First-principles data

* KNa2PO3S (space group No. 8): M05-2X calculated Eg^dir 8.251 eV
* ordered Mg0.4Cd0.6S (space group No. 160), at 2 GPa: HSE calculated Eg^dir 2.803 eV